Q: What does HSE06+D3(BJ) give for a 2D sheet of As1 Hf2 Si1 Te2 [P-4m2] (1-layer slab)?
A: The WF is 4.48 eV.

Q: What does DFT (PBEsol) give for the (11-20) surface of Ru2IrCo [P-6m2] (6.7 Å film)?
A: The WF is 4.65 eV.

Q: What does HSE06 hybrid DFT give for the (010) surface of Hf5Zr2N2 [C2/m] (6.6 Å film)?
A: The WF is 3.38 eV.

Task: estimate the HSE12 result for the (100) surface of TaCo4Al3 [I4/mmm] (8.2 Å film) (remark: doubtful).
Answer: WF 4.50 eV